Calculations on InSbSe (space group Cm) (absolute temperature 600 K) with r2SCAN+rVV10 yield a v_median of heat carriers along the axis of smallest κ of 0.85 km/s and a median lifetime of phonons carrying heat along the worst-conducting direction of 20 ps.

Calculations on Na5SnP3 (space group P21/c) (at 300 K) with r2SCAN yield a percentage ratio of third-order to harmonic forces under classical thermal sampling of 24, a percentage contribution of four-phonon processes to the scattering of heat-carrying phonons of 19 and a coherence contribution to lattice thermal conductivity in percent of 41.

Calculations on CsMnAs (space group P4/nmm) (absolute temperature 300 K) with r2SCAN+rVV10 yield a median mean free path of heat-carrying phonons of 20 nm, a median v_g (heat carriers) of 1.5 km/s and a τ_median of heat-conducting phonons of 13 ps.

With r2SCAN+rVV10, we obtain for CrNbSe4S (space group P2_1/m) (absolute temperature 300 K) a median mean free path of heat-carrying phonons of 37 nm, a median v_g (heat carriers) of 1.9 km/s and a τ_median of heat-conducting phonons of 18 ps.

Calculations on holes in Ba4PtTi2O10 (space group Cmce) with r2SCAN + spin-orbit coupling (remark: The holes are so heavy that they may hop rather than move in bands, which the calculation assumes) yield a thermopower S with 1e+18 carriers/cm³ at 600 K of 756 μV/K, a thermopower S with 1e+19 carriers/cm³ at 600 K of 558 μV/K, a thermopower S with 1e+20 carriers/cm³ at 600 K of 358 μV/K and a thermopower S with 1e+21 carriers/cm³ at 600 K of 153 μV/K.

Calculations on holes in Sr3AlHO4 (space group I4/mcm) with r2SCAN + spin-orbit coupling yield a thermopower S with 1e+18 carriers/cm³ at 900 K of 816 μV/K, a thermopower S with 1e+19 carriers/cm³ at 900 K of 617 μV/K, a thermopower S with 1e+20 carriers/cm³ at 900 K of 419 μV/K and a thermopower S with 1e+21 carriers/cm³ at 900 K of 221 μV/K.

With r2SCAN + spin-orbit coupling, we obtain for holes in B20 RhSi (space group P213) (remark: The undoped crystal's own electrons and holes change the coefficient by 10 μV/K or more up to 10²¹ per cm³ at 300 K, up to 10²¹ at 600 K and up to 10²¹ at 900 K, and the second set's often at heavier doping and lower temperature too. Those values hang on the overlap, and on giving electrons and holes the same relaxation time. HSE06 gives these bands no gap) a thermopower S with 1e+18 carriers/cm³ at 300 K of 15 μV/K, a thermopower S with 1e+19 carriers/cm³ at 300 K of 16 μV/K, a thermopower S with 1e+20 carriers/cm³ at 300 K of 18 μV/K and a thermopower S with 1e+21 carriers/cm³ at 300 K of 34 μV/K.

With r2SCAN, we obtain for SrTiGeO5 (space group C2/c) (remark: has imaginary modes; without LO-TO splitting) a top zone-centre optical mode of 867 1/cm.

Calculations on In7IrVO8 (space group F-43m) with r2SCAN+U and HSE06 yield a wavenumber of the highest-lying longitudinal polar phonon of 639 1/cm.

With r2SCAN, we obtain for Na6MnS4 (space group P63mc) (remark: without LO-TO splitting) a top zone-centre optical mode of 307 1/cm.

With r2SCAN, we obtain for TaVO5 (space group Pnma) (remark: has imaginary modes; without LO-TO splitting) a top zone-centre optical mode of 1071 1/cm.

With r2SCAN + spin-orbit coupling, we obtain for electrons in La(SeO3)F (space group P2_1/m) a thermopower S with 1e+18 carriers/cm³ at 300 K of -665 μV/K, a thermopower S with 1e+19 carriers/cm³ at 300 K of -468 μV/K, a thermopower S with 1e+20 carriers/cm³ at 300 K of -276 μV/K and a thermopower S with 1e+21 carriers/cm³ at 300 K of -116 μV/K.